In experiments on KNbO3 (Pm-3m), the C11 is 255 GPa (cubic perovskite), the C12 is 80 GPa (cubic perovskite) and the C44 is 90 GPa (cubic perovskite). DFT (PBEsol) predicts that cubic perovskite potassium niobium oxide has a Hill shear modulus of 120.4 GPa, a modulus of elasticity (Hill average) of 298.1 GPa, a C11 of 415.4 GPa, a C12 of 76.63 GPa, a C44 of 95.58 GPa and a Poisson's ratio (Voigt–Reuss–Hill average) of 0.238.
PET-OMat-S (machine-learned potential) gives HfTaMnAu₉ (space group No. 139) an E_f of -0.02 eV per atom.
DFT (r2SCAN) predicts that Ba₃CaRu₂O₉ (space group No. 164) has an electronic DOS in a window of about ±0.4 eV centered on the Fermi energy of 0.607 states/eV per atom.
r2SCAN-L gives TaSn₄S₆Se₄ (space group No. 156) an electronic DOS in a window of about ±0.4 eV centered on the Fermi energy of 0.182 states/eV per atom.
DFT (PBEsol) predicts that PtNi₄ (space group No. 87) has an electronic DOS in a window of about ±0.4 eV centered on the Fermi energy of 1.489 states/eV per atom, a near-EF spin polarization of -53.68 % and a highest spin magnetic moment among all atomic sites of 0.654 μ_B.
DFT (r2SCAN) predicts that a neutral Co-on-P antisite defect in CoPTe (space group No. 31) (24-atom cell, μi = μi(pure element)) has an E_form of 2.81 eV.
optB88-vdW gives a carbon(111) slab (space group No. 227) (d_slab = 6.2 Å, hydrogen termination) a valence band maximum below the vacuum level of 4.14 eV.
DFT (PBEsol) predicts that a neutral vacancy on the O sublattice (site 2 of 2) in LuGe₂TaO₈ (space group No. 82) (24-atom cell, μi = μi(pure element)) has an E_form of 3.65 eV.
hybrid DFT (HSE06) gives Pt substituting for Ir in YTiNbIr2 (space group I-4m2) (1 in 10) an electronic DOS in a window of about ±0.4 eV centered on the Fermi energy of 0.520 states/eV per atom.
DFT (PBEsol) gives SrMg₂F₆ (space group No. 162) a lowest optical phonon frequency at Γ (imaginary shown as negative) of 104.4 1/cm, a one-third of the trace of the high-frequency dielectric tensor of 2.025, a n∞ (orientational average) of 1.423 and a birefringence n∥ − n⊥ relative to the optic axis of 0.000.
hybrid DFT (HSE06) gives Ta substituting for Ba in BaSi2 (space group P4332) (25% Ta) a computed electronic gap between occupied and empty levels of 0.000 eV.
WC predicts that Sc₅InAl₂ (space group No. 140) has an electronic DOS in a window of about ±0.4 eV centered on the Fermi energy of 1.119 states/eV per atom.
DFT (r2SCAN) predicts that the (100) surface of SmOBr (space group P4/nmm) (3.9 Å film) has a highest spin magnetic moment among all atomic sites of 4.915 μ_B.
PBE0 gives In₆AlGa₃P₄As₆ (space group No. 6) (remark: doubtful: it includes the strain energy of another functional's geometry) a mixing energy relative to In₃Ga₂P₂As₃ and In₃Al₂P₂As₃ in the R3m structure of -2.086 meV atom⁻¹.
PET-MAD-S 1.6 (machine-learned potential) gives Cs4Na4Tl4BiSb3 (space group R3m) an E_f of -0.43 eV per atom.
DFT (r2SCAN) gives Ba3SrBi4O10 (space group Pmc21) an average electron effective mass of 0.56 mₑ.